Simulation summary

* KNaAl2Ge2 (space group P4mm), at 6 GPa: r2SCAN lowest q = 0 optical phonon frequency ν_opt (minus sign if imaginary) 86.32 cm^-1
* Nb11Ta (space group Immm, #71): MACE-MPA-0 (machine-learned potential) lowest q = 0 optical phonon frequency ν_opt (minus sign if imaginary) 80.88 cm^-1
* TiW3C2Ge2 (space group P3m1, #156): HSE06 lowest q = 0 optical phonon frequency ν_opt (minus sign if imaginary) 76.07 cm^-1
* Cs3K2AuP2 (space group R-3m): PET-OMat-S (machine-learned potential) lowest q = 0 optical phonon frequency ν_opt (minus sign if imaginary) 22.97 cm^-1
* FeLuSi (space group P4/nmm, #129): PBEsol lowest q = 0 optical phonon frequency ν_opt (minus sign if imaginary) 100.3 cm^-1
* Cd4BeTe5 (space group I-4, #82): PET-MAD-S 1.6 (machine-learned potential) lowest q = 0 optical phonon frequency ν_opt (minus sign if imaginary) 45.14 cm^-1
* AlGaBSb3 (space group Cm, #8): PBEsol lowest q = 0 optical phonon frequency ν_opt (minus sign if imaginary) 53.23 cm^-1
* AgCoTa2 (space group Pmm2, #25): SevenNet-l3i5 (machine-learned potential) lowest q = 0 optical phonon frequency ν_opt (minus sign if imaginary) -29.78 cm^-1
* Al2PtFe (space group P4/mmm, #123): SevenNet-0 (machine-learned potential) lowest q = 0 optical phonon frequency ν_opt (minus sign if imaginary) 104.7 cm^-1
* Os3FeTa12 (space group I4/mmm, #139): MACE-MPA-0 (machine-learned potential) lowest q = 0 optical phonon frequency ν_opt (minus sign if imaginary) 102.4 cm^-1
* Ga4Rh2Sc (space group R-3m, #166): MACE-MPA-0 (machine-learned potential) lowest q = 0 optical phonon frequency ν_opt (minus sign if imaginary) 78.30 cm^-1
* Al3PtNi4 (space group P4/mmm, #123): PET-OMat-S (machine-learned potential) lowest q = 0 optical phonon frequency ν_opt (minus sign if imaginary) 120.2 cm^-1
* Mn3Ru3Pt2Ni2 (space group P4mm): PET-OMat-S (machine-learned potential) (remark: not the ground state) lowest q = 0 optical phonon frequency ν_opt (minus sign if imaginary) 44.08 cm^-1
* LiGe2P3 (space group Cc, #9): PET-MAD-S 1.6 (machine-learned potential) lowest q = 0 optical phonon frequency ν_opt (minus sign if imaginary) 71.46 cm^-1
* Ga5Sc4Sr (space group P4/mmm, #123): PET-OMAD-S (machine-learned potential) lowest q = 0 optical phonon frequency ν_opt (minus sign if imaginary) 61.08 cm^-1
* BeCd5S5Te (space group P3m1, #156): PBEsol lowest q = 0 optical phonon frequency ν_opt (minus sign if imaginary) 18.00 cm^-1